DFT results

Q: What does PBEsol give for the (100) surface of Fe3Al2Si3 (space group P-1) (8.4 Å film)?
A: The maximum local spin moment is 1.488 μB.